{"formula": "Ni3Al4", "sg": "C2/m", "case": "(001) face, 18.6 Å slab", "xc": "MEAM (force field)", "surface formation energy [J/m²]": 1.86}